When potassium lithium neptunium bromide (KLiNp2Br8) (space group P-1, triclinic) is calculated with r²SCAN+rVV10, the formation energy is -1.84 eV per atom.